Calculated properties

Task: estimate the r²SCAN result for an O atom (bonded to 1 Ga and 2 Zn; 2.82 Å from the defect) at an O vacancy holding two H (charge 0; as two H on metals; the missing O was bonded to 1 Ga and 3 Zn; nearest metals Zn at 1.6 Å, Ga at 2.0 Å, Zn at 2.2 Å, Zn at 2.3 Å and Ga at 3.3 Å) in amorphous Ga-Zn mixed oxide with a molar Ga-to-Zn ratio of 1:5 (remark: not checked against measurements; a learned potential made the glass; with the core hole its sign may differ).
Answer: initial-state O 1s binding-energy shift (relative to its element's mean in the defect-free film) 0.08 eV and initial-state O 1s binding-energy shift (relative to the same atom without the defect) 0.01 eV

Q: What does r²SCAN on HSE06 geometries give for C on Al's site next to a vacancy of Al in α-Al2O3 (R-3c) (charge +3, spin 5/2, about C1 symmetry, nucleus: C with 3 O at 1.28 to 1.29 Å, part of the defect, 6.87 Å from the atom with the most spin)?
A: The net spin on the atom (in its Voronoi cell) is -0.001 electrons.

Q: What does r²SCAN+rVV10//rev-vdW-DF2 give for AlH2(acac)* → AlH2* + acac* over the Al-terminated Ni2Al3(10-11) slab (acac: acetylacetonate) (remark: the same calculation in rev-vdW-DF2 missed its lab check; the saddle has no imaginary mode on a rigid slab; the barrier may be far too high, as the path may not begin at the reactant's lowest pose)?
A: The energy of the transition state relative to the gas-phase reactant is -2.31 eV.

Q: What does G0W0@ωB97X-D3(BJ)//ωB97X-D3(BJ) give for gaseous YBr2(NH2) (name: amidodibromoyttrium) (remark: not checked against measurements)?
A: The binding energy of occupied level 1 (counted from the highest, with levels of like energy grouped) is 10.1 eV, the binding energy of occupied level 2 (counted from the highest, with levels of like energy grouped) is 10.6 eV, the binding energy of occupied level 3 (counted from the highest, with levels of like energy grouped) is 10.8 eV, the binding energy of occupied level 4 (counted from the highest, with levels of like energy grouped) is 11.1 eV, the binding energy of occupied level 5 (counted from the highest, with levels of like energy grouped) is 11.6 eV and the binding energy of occupied level 6 (counted from the highest, with levels of like energy grouped) is 13.0 eV.

Q: What does LAK on r²SCAN geometries give for an O atom (bonded to 2 Ga and 1 Zn; 3.51 Å from the defect) at interstitial H (charge -1; as a hydroxyl; nearest metals Zn at 2.3 Å, Zn at 2.4 Å, Ga at 2.6 Å, Zn at 2.9 Å and Ga at 2.9 Å) in amorphous Ga-Zn oxide (Ga:Zn = 1:1) (remark: such values missed their lab check; a learned potential made the glass; metals trap two of the electrons; includes a lasting rearrangement of the glass)?
A: The quadrupole coupling C_Q of ¹⁷O is 4.79 MHz.

Q: What does r²SCAN molecular dynamics give for a recoil event initiated on the oxygen sublattice of HfO2 (baddeleyite structure, monoclinic angle β = 99°, a < b < c, 0 K, cell size 192 atoms, knock-on atom 3-coordinated by hafnium, initial momentum tilted about 3° from [100] and 34° from one of its outward bond vectors, recoil axis offset 1.1 Å from the oxygen atom 2.8 Å ahead)?
A: The farthest excursion of the struck atom (after a recoil of 29.7 eV) is 5.02 Å.

Task: estimate the LC-ωPBE-D3(BJ)/SMD//B3LYP-D4 result for the aqueous reaction of OH⁻ and N(CH3)4⁺ with Si(NH2)(OH)2-NH2 (a model cluster for Si3N4) that breaks the Si–N bond (with 3 extra water molecules treated explicitly, 1 mol L⁻¹ preassembled etchant, via an associative pathway) (remark: this method missed its lab check; the change with temperature is unreliable; ωB97M-V's Si-N barriers are far below those from measured etch rates).
Answer: log10 of the Eyring rate per bond in s⁻¹ (80 °C, 1 mol/L of preassociated etchant) 3.3

Task: estimate the LAK on r²SCAN geometries result for an O atom (bonded to 1 In, 1 Ga and 1 Zn; 3.34 Å from the defect) at an O vacancy holding one H (charge -1; as H on metal; the missing O was bonded to 1 Ga and 3 Zn; nearest metals Ga at 1.8 Å, Zn at 2.0 Å, Zn at 2.0 Å, Zn at 2.6 Å and In at 3.3 Å) in amorphous multicomponent oxide with In, Ga and Zn cations in a mole ratio of 1:3:6 (remark: such values missed their lab check; a learned potential made the glass; it may ionize in a larger cell; metals trap two of the electrons, and in HSE06 such forms are almost never as stable as charge +1).
Answer: quadrupole coupling C_Q of ¹⁷O 3.78 MHz

Task: estimate the RPBE result for Al diffusing along the Rh(111)/TiN(111) CSL interface (N termination) (16:13 lattice match, 13.9° rotation, strains of -0.4% and -0.4% in TiN) (remark: the same calculation in r2SCAN missed its lab check; an idealized interface).
Answer: energy of the substitutional Al above the most stable state of Al there 0.00 eV and energy of the pair of substitutional Al and a vacancy on Rh sites above the most stable state of Al there 0.25 eV

Task: estimate the rev-vdW-DF2 result for the outward F diffusion step at the NiSi(010) surface terminated by Ni and Si (axes b < a < c, F adlayer of 5.2 atoms/nm² (3 per cell), minimum-energy site ≤ 2.15 Å deep → minimum-energy surface site, for the most weakly bound atom with the rest left on the surface) (remark: not checked against measurements; a host atom moved far off its site; metastable, as a structure with a displaced host atom lies lower; the saddle leads to a state with a displaced host atom; not the effective barrier, as the route passes a lower minimum that would trap the atom).
Answer: energy of the saddle point relative to the starting site (without zero-point energy) 0.09 eV

Task: estimate the r²SCAN+rVV10//rev-vdW-DF2 result for cyclopentadienyl on the Ir(100) surface (supercell area of 1.86 nm²) (remark: not checked against measurements).
Answer: mean formation energy per adsorbate (0.5 per nm², against CH4(g) and H2(g)) 3.23 eV, mean formation energy per adsorbate (1.1 per nm², against CH4(g) and H2(g)) 3.28 eV, mean formation energy per adsorbate (1.6 per nm², against CH4(g) and H2(g)) 3.33 eV, mean formation energy per adsorbate (2.1 per nm², against CH4(g) and H2(g)) 3.38 eV, mean formation energy per adsorbate (2.7 per nm², against CH4(g) and H2(g)) 3.44 eV and mean formation energy per adsorbate (3.2 per nm², against CH4(g) and H2(g)) 3.96 eV

Q: What does B3LYP-D4/C-PCM give for the second intermediate that forms as the H2F3⁻ ion splits the Si–N bond of an aqueous Si(NHSiH3)2(NH2)-NHSiH3 cluster used to model Si3N4 (3 further explicit waters, etchant at 1 mol/L, associative path; at this point: adduct)?
A: The Si-N distance (bond to the leaving group) is 1.720 Å, the Si-F distance (new bond) is 1.737 Å and the angle between the new bond and the bond to the leaving group is 90 degrees.

Task: estimate the HSE result for the Mg-C pair (Mg_Si–C_Si) in 4H-SiC (4H polytype, charge 0, spin 1, on the hexagonal site of Si and the quasi-cubic site of Si, about C1 symmetry, nucleus: C with 3 Si at 1.85 to 1.86 Å, with the most spin) (remark: the ground state is unsure).
Answer: principal ¹³C hyperfine value (smallest in size) 14.6 MHz, principal ¹³C hyperfine value (middle in size) 19.7 MHz, principal ¹³C hyperfine value (largest in size) 107 MHz and core-polarization part of the isotropic ¹³C hyperfine coupling -37.6 MHz

Q: What does HSE give for a near-interface V_Ga-H defect at Si3N4 on the polar faces of Al0.25Ga0.75N (3.2 Å into Al0.25Ga0.75N from its metal-face (0001) plane, which forms interface 1 with Si3N4) (remark: one site in one model; the defect moves or rebonds away from this site)?
A: The net spin moment (charge state +2) is 0.00 μB, the length of the H atom's shortest bond, to N (charge state +2) is 1.023 Å and the intrinsic atomic orbital (IAO) charge of the H atom (charge state +2) is 0.29 e.

Task: estimate the r²SCAN+rVV10 on r²SCAN geometries result for an extra Ge atom in porous organosilicate glass (SiCOH) with two methyl groups to three Si (ensemble mean over amorphous models, lowest-energy site in each) (remark: not checked against measurements; the glass is a bond-switching model).
Answer: transition level above valence band (+2/+1) 1.62 eV and transition level above valence band (+1/0) 1.69 eV

Q: What does harmonic transition-state theory on RPBE//rev-vdW-DF2 give for the reaction Al(CH3CH(CH2)CH3)2F* → Al(CH3CH(CH2)CH3)F* + CH3CH(CH2)CH3* on Al-terminated D023-ZrAl3(110)?
A: The log10 of the forward rate constant in s⁻¹ (200 °C) is 12.5, the log10 of the forward rate constant in s⁻¹ (300 °C) is 12.5, the log10 of the forward rate constant in s⁻¹ (400 °C) is 12.5, the log10 of the backward rate constant in s⁻¹ (300 °C, per site at unit coverages) is 8.6 and the log10 of the reaction probability per collision from the gas (300 °C) is -3.2.